First-principles data

Formula; Space group; System; Theory; QTAIM atomic charge q(Rh) [e]; Atomic magnetic moment of rhodium [μB]; Relaxation volume [Å3]; Minimum Rh-C distance [angstrom]
W2C; #162; Rh_W; r2SCAN meta-GGA; -0.12; 0; -0.2; 2.06